r2SCAN+rVV10 run on PbTiO3 in its perovskite form, stress-free, space group P4mm (remark: not checked against measurements; functionals give different forms of the perovskite cell) finished: O contribution to the valence band maximum = 0.66, Pb contribution to the valence band maximum = 0.33, normalized projection of the CBM onto Ti atoms = 0.98
r²SCAN run on amorphous indium gallium oxide (In:Ga = 1:1 in atomic ratio) with interstitial hydrogen, mean over samples (remark: a learned potential made the glass; not checked against measurements; the RPA puts such levels lower in energy; some of its traps are shallow in r2SCAN, and may ionise in a larger cell) finished: (+1/-1) charge transition level below the conduction band minimum, between the most stable site of each charge state = -0.85 eV
r²SCAN run on amorphous indium-gallium oxide (1:2 In:Ga), In atom (neighbours O at 2.07, 2.10, 2.11, 2.20 and 2.30 Å; nearest metal Ga at 3.10 Å; 2.27 Å from the defect) at an O vacancy (charge +1; the missing O was bonded to 1 In and 2 Ga; nearest metals Ga at 1.8 Å, Ga at 2.0 Å, In at 2.3 Å, In at 3.3 Å and Ga at 3.5 Å) (remark: not checked against measurements; a learned potential made the glass; it may ionize in a larger cell; this method's Ga and In couplings were 30 to 70% too small in two measured radicals; the isotropic part lacks core polarization; this form is never the stable one in HSE06) finished: isotropic part of the ¹¹⁵In hyperfine tensor = 217 MHz, smallest-magnitude eigenvalue of the In-115 hyperfine matrix = 211 MHz, ¹¹⁵In hyperfine interaction along the principal axis of second-strongest coupling = 211 MHz, ¹¹⁵In A-tensor principal value (largest by absolute value) = 229 MHz
HSE run on B-Nb2O5 (space group C2/c), C on Nb's site (remark: the host's gap is unsure; not checked against measurements) finished: (3+/−) level relative to the valence band maximum = 1.74 eV, (3+/−) level's depth below the conduction band minimum = 2.43 eV